formula	system	functional	remark	result
NO on Se's site in free-standing monolayer 1T-PtSe2	-	r2SCAN+rVV10	depends on the cell's size; a lower bound, as the guest's own compounds aren't counted; not checked against measurements	formation energy when neutral (Pt-rich, with N from N2 gas and O from O2 gas) 0.78 eV; formation energy when neutral (Se-rich, with N from N2 gas and O from O2 gas) 1.31 eV
β-gallium oxide	Ir_Ga, charge +2, spin 1, on the Ga site with 6 O at a mean 2.00 Å, about Cs symmetry, nucleus: Ga with 6 O at 1.90 to 2.21 Å, 3.17 Å from the atom with the most spin, mean of 2 alike	PBEsol on HSE06 geometries	the isotropic part lacks core polarization	isotropic ⁶⁹Ga hyperfine coupling a 25.3 MHz; axial ⁶⁹Ga hyperfine coupling b (A∥ = a + 2b) 1.62 MHz
(CH₃)₃CN elimination from Mo((CH₃)₃CN)2(N(CH₃)₂)2* to Mo((CH₃)₃CN)(N(CH₃)₂)2* + (CH₃)₃CN* on Mo(321) with a CH₃ precoverage of 5.4 per nm²	supercell area of 1.67 nm²	harmonic transition-state theory on rev-vdW-DF2	this method missed its lab check on clean surfaces' barriers; the layer rearranges into a higher form than its reference, and a lower one may exist; an adsorbed state may be short-lived; the barrier may be far too high, as the path may not begin at the reactant's lowest pose; the search may have missed a lower arrangement of the layer; no saddle was found on the path; may be too fast, as any rise to the separated fragments isn't counted	log10 of the forward rate constant in s⁻¹ (200 °C) 5.4; log10 of the forward rate constant in s⁻¹ (300 °C) 6.6; log10 of the forward rate constant in s⁻¹ (400 °C) 7.4
amorphous indium tin zinc oxide (In:Sn:Zn = 4:1:1 in atomic ratio) with interstitial hydrogen	model 4 (150 atoms/cell)	HSE06 (relaxed in HSE06)	a learned potential made the glass; not checked against measurements; the RPA puts such levels lower in energy	transition level below conduction band (+1/-1, between each charge's most stable site, counting only the hydride at -1) -1.34 eV; transition level below conduction band (+1/-1, between each charge's most stable site) -0.93 eV